Simulation summary

Ti3Ta3Mn6Ge5Si (space group Amm2), element: Si, hole: whole | r2SCAN, with a whole hole | σ_abs at the first Si K-edge XAS peak (FCH) 0.202 Mb